Simulation summary

Ti2GaAl in Pmmm | DFT (PBE) | lowest optical phonon at the zone centre (negative if imaginary): 143.8 cm⁻¹
rhombohedral Cd₂Zn₃S₃Se₂ in R3m | DFT (LDA) | lowest optical phonon at the zone centre (negative if imaginary): 31.38 cm⁻¹
trigonal Mg₂CdZnO₄ in P3m1 | MACE-MPA-0+D3(BJ) (machine-learned potential) | lowest optical phonon at the zone centre (negative if imaginary): 48.12 cm⁻¹
orthorhombic FePtNi₂ in Pmmm | DFT (PBE) | lowest optical phonon at the zone centre (negative if imaginary): 113.8 cm⁻¹
hexagonal HfTiN₂ in P6̄m2 | MACE-MPA-0 (machine-learned potential) | lowest optical phonon at the zone centre (negative if imaginary): 179.7 cm⁻¹
monoclinic Pt₂GeSi in P2₁/m | PET-OMAD-S (machine-learned potential) | lowest optical phonon at the zone centre (negative if imaginary): 31.04 cm⁻¹
BaSrF4 in R-3m | DFT (PBE) | lowest optical phonon at the zone centre (negative if imaginary): 76.02 cm⁻¹
orthorhombic Ga₂AlAsSb₂ in Imm2 | DFT (PBE) | lowest optical phonon at the zone centre (negative if imaginary): 51.59 cm⁻¹